Calculated properties

Within DFT (r2SCAN), substitutional Sn on Si sites at the Σ11 (113)[1-10] STGB in fluorite CoSi<sub>2</sub> (areal solute density 2.13 atoms/nm²) is found to have a shortest Sn-Co distance of 2.54 Å, a shortest Sn-Si distance of 2.71 Å and an expansion normal to the boundary, relative to the clean one of 0.17 Å.